First-principles data

Hg4ZnSe2Te3(100) surface (Imm2, orthorhombic), thickness t = 6.6 Å; GGA-PBEsol; specific surface energy 0.22 J m⁻²
Ti3W4(0001) surface (R-3m, rhombohedral), thickness t = 19.0 Å; WC (remark: doubtful: it includes the strain energy of another functional's geometry); specific surface energy 3.47 J m⁻²
Ag4Zn (C2/m), (100) surface, 9.5 Å film; vdW-DF3-opt2 (remark: doubtful: it includes the strain energy of another functional's geometry); specific surface energy 1.21 J m⁻²
MnN (I4/m), (110) surface, 10.5 Å film; GGA-PBEsol; specific surface energy 0.99 J m⁻²